DFT results

compound  symmetry  case  observed  theory  result
Cu3PSe3S  Cm, no. 8  -  -  HSEsol  V/N 19 Å³/atom
HfIn2N2  P-3m1, no. 164  -  -  HSE06  calculated Eg 0.9 eV
Ca3Ba3Li8Si4N12  P2, no. 3  -  -  an estimate of Ce³⁺'s light (r2SCAN+U ΔSCF and a learned potential's force constants)  estimated Ce³⁺ Stokes shift 0.32 eV; estimated PL linewidth of each Ce(III) doublet component at room temperature 237 meV
TaTi5C2N4  Cmmm, no. 65  -  -  r2SCAN  total magnetic moment per atom 0.0 μ_B/atom
TiBiLiO4  P2/c, no. 13  -  -  r2SCAN+rVV10  conduction-band density of states effective mass 2.60 m0; DOS effective mass md* for holes 4.57 m0; minimum CB to CB+1 separation ΔE_min around the CBM 0.00 eV; electron effective mass in the lightest direction 0.69 m0; absolute CBM offset between spin channels 0.00 eV; vertical energy gap from the conduction band edge to the next band up 0.01 eV
LiMgNiZn3  C2  -  -  HSE06  theoretical density 5.25 g/cm3; energy above the lowest-energy combination of other phases 19 meV per atom
Al2Ca2O5  Pbam, no. 55  -  -  HSE06  calculated direct gap Eg^dir 5.34 eV
SnPt35S36  Pmm2, no. 25  -  -  r2SCANh  total magnetic moment per atom 0.0 μ_B/atom
HgCu2SiSe3S  Cm, no. 8  -  -  derived from HSE06, and from the study of doping limits (r2SCAN, against HSE06's band edges)  energy difference between the n-type and p-type doping limits 0.71 eV
Ta2Hf2O9  Ima2, no. 46  -  -  r2SCAN  V/N 10 Å³/atom
NbO-type WN  -  -  WN (phase not stated): Young's modulus = 390 GPa (single crystal)  r2SCAN  shear modulus G 245 GPa; Young's modulus of elasticity 603 GPa
Cu2SiS3  C2, no. 5  -  Cu2SiS3 (wurtzite, P63mc): density = 3.81 g/cm³ (300 K, high-temperature allotrope)  r2SCAN  theoretical density 4.00 g/cm3; energy above the lowest-energy combination of other phases 37 meV per atom; atomisation energy per atom 4.06 eV per atom
BiNi11TiZr35N12  Pmm2, no. 25  -  -  r2SCAN  total magnetic moment per atom 0.0 μ_B/atom
SnPd12Cu3S7  R3m, no. 160  -  -  r2SCANh  ΔEf -0.3 eV per atom
Pb3HgRu4O14  C2  neutral O vacancy, O-rich  -  r2SCAN  E_f 1.2 eV
Nb4Hf3Sr2Ba2O15  P21/c, no. 14  -  -  r2SCAN  theoretical density 7.46 g/cm3; energy above the lowest-energy combination of other phases 10 meV per atom; atomisation energy per atom 6.88 eV per atom; electronic DOS g(EF) 0.09 per eV per atom
calcium ferrite-type CaAl2O4  Pnma  -  -  G0W0 from r2SCAN  bandgap calculated with G0W0 8.38 eV
(110) IrPr3Te4 surface  Cc, no. 9  -  -  r2SCAN+rVV10  surface energy σ 0.8 J/m2
(001) Co3Fe2 surface  I4/mmm, no. 139  -  -  r2SCAN  workfunction 4.0 eV
SrSnSe2  R-3m  -  -  r2SCAN  electronic dielectric permittivity εel (r2SCAN meta-GGA) 8.29
SnAl4In3Zn3SbN12  P1, no. 1  -  -  r2SCAN  theoretical density 5.77 g/cm3; energy above the lowest-energy combination of other phases 47 meV per atom; atomisation energy per atom 4.27 eV per atom
(110) pyrochlore-type Sc2Si2O7 surface  -  against: GaAs  -  HSE06, as a correction to r2SCAN  IP (HSE06) 7.54 eV; electron affinity χ calculated with HSE06 1.86 eV
Sc3CO2  P63/mmc  (0001) surface  -  r2SCAN  workfunction 3.9 eV
B3AsP2  Cmc21, no. 36  start: r²SCAN  -  GW (G0W0 from r2SCAN)  calculated Eg 1.9 eV